Crystal & Case & Functional & Remark & Infrared intensity (per cell, field normal to the surface) [km/mol] \\
\hline
otherwise H-terminated Si(001)-2×1 & band of the Si-Ge stretch of GeH3 bonded to Si (mixed with the motion of the slab's own bonds; 2 modes per cell) at the reacting site after the step Ge2H6(g) → GeH3* + GeH3* (at the two atoms of one dimer (bare Si and bare Si)), lateral cell size 2.4 nm² & rev-vdW-DF2 & not checked against measurements; the product may have lower forms; less sure, as it couples to atoms that were held & 0.0 \\